DFT results

cadmium rhodium oxide (CdRh<sub>2</sub>O<sub>4</sub>) (Pnma) by DFT-r2SCAN → net moment 0.00 μB/atom
zinc ruthenium tantalum oxide (Zn<sub>8</sub>RuTa<sub>7</sub>O<sub>28</sub>) (P1) by DFT-r2SCAN → shear modulus 56 GPa, Young's modulus 146 GPa
Si<sub>2</sub>H<sub>2</sub>S<sub>3</sub> (P-42<sub>1</sub>c) by r2SCAN+rVV10 → energy of formation -0.51 eV/atom
ordered Mg<sub>0.4</sub>Cd<sub>0.6</sub>Se (Cmc2<sub>1</sub>), (100) surface plane by DFT-r2SCAN → ionization energy 6.37 eV
Mg2CdSe3 (Cc) by r2SCAN+rVV10 → density 4.11 g/cm³, energy above competing phases 17 meV/atom, cohesive energy 3.39 eV/atom
La2InO2 (I4/mmm), (107) surface by DFT-PBEsol → work function 2.95 eV
Mn-Fe-Co compound Mn<sub>14</sub>FeCo (P4/mmm) by DFT-r2SCAN → largest atomic moment 3.78 μB, magnetisation 0.52 T, size of the spin polarisation at Fermi level 19 %
Li<sub>2</sub>NbOF<sub>5</sub> (Cm) by r2SCAN+rVV10, without spin-orbit coupling, over all directions → mean electron mass 11.60 m_e
BaSnF4 (P4/nmm), (001) surface by r2SCAN+rVV10 → ionization energy 5.95 eV
calcium platinum silicide (Ca<sub>2</sub>PtSi) (P2<sub>1</sub>/m), (10-1) surface plane by DFT-r2SCAN → work function 1.89 eV
lithium nickel niobium oxide (LiNiNbO<sub>4</sub>) (P4<sub>1</sub>22) by DFT-HSE06 → energy of formation -2.30 eV/atom
barium palladium silicide (Ba<sub>2</sub>PdSi) (R3m), (0001) surface plane by the study of adsorption in BEEF-vdW (on RPBE's structures) → spread of the adsorption energy of CH3 over BEEF-vdW's ensemble 0.23 eV
Gd-Ru-Cd compound Gd<sub>2</sub>RuCd (P4/mmm), (001) surface plane, sites: 1 by RPA, on RPBE's structures → adsorption energy of CO in the RPA -2.07 eV
lithium lanthanum germanide (Li<sub>2</sub>LaGe<sub>2</sub>) (I4/mmm) by DFT-r2SCAN → bulk modulus 50 GPa
calcium vanadium oxide (CaVO<sub>2</sub>) (R-3m), (10-14) surface plane, on: cation, u: V 3 by r2SCAN+U with 3 eV on V (remark: with the H2O split) → adsorption energy of H2O on a metal or metalloid ion -1.01 eV, adsorption energy of CO on a metal or metalloid ion less that of H2O 0.24 eV
sodium iron oxide (Na<sub>3</sub>Fe<sub>5</sub>O<sub>9</sub>) (C2/c), (130) surface plane by r2SCAN+rVV10 → surface energy 0.97 J/m2
C40 TiSi2 (P6222), (0001) surface by DFT-PBEsol → work function 3.86 eV; vs expt.: TiSi2 (Fddd): work function 3.95 eV
potassium tin sulfide (K<sub>2</sub>Sn<sub>2</sub>S<sub>3</sub>) (I2<sub>1</sub>3) by DFT-HSE06 → calculated least direct gap 1.61 eV
Ti-Be compound Ti<sub>36</sub>Be (P-3m1), without spin polarization by DFT-r2SCAN → calculated band gap 0.00 eV
barium iridium oxide (Ba<sub>4</sub>Ir<sub>2</sub>O<sub>9</sub>) (P-3m1), (01-12) surface plane by DFT-r2SCAN → work function 3.38 eV
Zr-Tc-Tl compound Zr<sub>3</sub>Tc<sub>2</sub>Tl (P4/mmm) by DFT-r2SCAN → net moment 0.00 μB/atom
lead zirconium titanium oxide (Pb<sub>5</sub>Zr<sub>2</sub>Ti<sub>3</sub>O<sub>15</sub>) (Cmm2) by the study of doping limits (r2SCAN, against HSE06's band edges) → p-type doping limit above the valence-band top 0.54 eV, n-type doping limit below the conduction-band bottom 1.00 eV
Na-Ba-In compound NaBa<sub>3</sub>In (Cmcm) by r2SCAN+rVV10 → net moment 0.00 μB/atom
iron nickel silicide (Fe<sub>3</sub>NiSi) (P2<sub>1</sub>3), (211) surface plane by DFT-r2SCAN → surface energy 2.31 J/m2